First-principles data

LDA gives HgMgZnS<sub>3</sub> in Cm (remark: doubtful: it includes the strain energy of another functional's geometry) a ΔE<sub>mix</sub> vs. R3m HgZn<sub>2</sub>S<sub>3</sub> and R3m HgMg<sub>2</sub>S<sub>3</sub> of 9.000 meV/atom.